Simulation summary

(101̄0) Mg₃Pd₄Al₂ surface in P3̄m1, 11.3 Å film
functional: DFT-HSE06
workfunction: 3.84 eV

Ca2RhPdSn4 in Amm2, neutral Rh-on-Sn antisite (next to 5 Ca, 2 Pd, 1 Rh and 4 Sn), 32-atom cell, from the pure elements
functional: optB88-vdW
remark: doubtful: it includes the strain energy of another functional's geometry
formation energy: 0.49 eV

(100) RhCoP surface in P4/nmm, 3.5 Å film
functional: DFT-PBEsol
net spin moment: 0.26 μB/atom

In4AlP5 in I-4m2, (100) surface, 8.2 Å film
functional: PET-OMAD-S (machine-learned potential)
γ_surf: 0.74 J/m²